First-principles data

a free-standing (011) film of 8 cation layers cut from polar orthorhombic (Pca21) ZrO2, polar axis c, bare by r2SCAN on r2SCAN+rVV10 geometries (remark: not checked against measurements) → parent-crystal ΔE vs. bulk monoclinic (P21/c) 50.0 meV per cation
a free-standing (011) film of 12 cation layers cut from polar orthorhombic (Pca21) Hf0.5Zr0.5O2, polar axis c, Hf and Zr in alternate planes, bare by LDA on r2SCAN+rVV10 geometries (remark: not checked against measurements) → parent-crystal ΔE vs. bulk monoclinic (P21/c) 43.3 meV per cation
slab model of the orthorhombic Pca21 HfO2 (111) surface (free-standing, 2 cation layers), polar axis c, with 4 × (O replaced by 2 F) on each face per 45 Å² cell by PBEsol on r2SCAN+rVV10 geometries (remark: not checked against measurements) → parent-crystal ΔE vs. bulk monoclinic (P21/c) 60.0 meV per cation